Formula  Space group  Method  Result
trigonal YLaCN2O2  P3m1, no. 156  PBE0  theoretical minimum vertical band gap 5.877 eV
tetragonal V2TaZrGe2  P4mm, no. 99  PBEsol  minimum optical phonon frequency ω_min at the Γ point (imaginary modes negative) 93.86 1/cm; ab-plane electron-phonon resistivity at 300 K 21.26 uOhm cm; phonon-limited resistivity along the c axis at 300 K 44.77 uOhm cm; λ 0.311; electronic MFP λ_e (T = 300 K) 6.771 nm
tetragonal BiCaO2I  I4mm, no. 107  HSE06  volume 21.6 Å³/atom
monoclinic NbTaSr2O7  Cm, no. 8  r2SCAN  m_h* (harmonic average over directions) 1.921 m_0; max. Γ phonon freq. (computed cell) 878.8 1/cm; enthalpy of mixing ΔH_mix from the C2/m end members Sr2Nb2O7 and Sr2Ta2O7 0.241 meV/atom